Simulation summary

formula  system  theory  remark  result
a shorted capacitor of polar (Pca21) ZrO2 (001) between Ti-ended TiN(111) electrodes  4 cation planes thick, rock-salt TiN strained to fit the film, abrupt single-domain model, polarization counted from cubic fluorite, polarity named as it started, at the interface that the polarization points away from  r2SCAN+rVV10  not checked against measurements; the film distorted out of its phase; the film reconstructed here  areal density of O(film)–Ti(electrode) contacts 22.5 per nm²; shortest O(film)–Ti(electrode) distance 2.06 Å; mean contact distance between the film's oxygen and the electrode's titanium atoms 2.16 Å; areal density of Zr(film)–Ti(electrode) contacts 26.3 per nm²; shortest Zr(film)–Ti(electrode) distance 2.87 Å; mean contact distance between the film's zirconium and the electrode's titanium atoms 3.41 Å
KNbO₃(001) thin-film capacitor (polar tetragonal P4mm phase) with TiC(001) electrodes at zero bias (short circuit)  17 cation planes thick, ending in KO, rock-salt TiC strained to fit the film, abrupt single-domain model, at the interface that the polarization points away from  r2SCAN+rVV10  not checked against measurements; the electrode is strained by up to 8.1%  areal density of O(film)–Ti(electrode) contacts 6.3 per nm²; shortest O(film)–Ti(electrode) distance 1.86 Å; mean contact distance between the film's oxygen and the electrode's titanium atoms 1.86 Å; areal density of K(film)–Ti(electrode) contacts 31.7 per nm²; shortest K(film)–Ti(electrode) distance 3.12 Å; mean contact distance between the film's potassium and the electrode's titanium atoms 3.40 Å
short-circuited TiN(111)/Hf₀.₅Zr₀.₅O₂(001)/TiN(111) capacitor with a polar Pca2_1 film and Ti-terminated electrodes  8 cation planes thick, ordered alloy, rock-salt TiN strained to fit the film, abrupt single-domain model, polarization counted from cubic fluorite, with 1/6 O removed for each outermost cation at its top interface, polarized toward the top interface, at the interface that the polarization points away from  r2SCAN+rVV10  not checked against measurements  areal density of O(film)–Ti(electrode) contacts 22.7 per nm²; shortest O(film)–Ti(electrode) distance 2.06 Å; mean contact distance between the film's oxygen and the electrode's titanium atoms 2.16 Å; areal density of Zr(film)–Ti(electrode) contacts 13.9 per nm²; shortest Zr(film)–Ti(electrode) distance 2.89 Å; mean contact distance between the film's zirconium and the electrode's titanium atoms 3.46 Å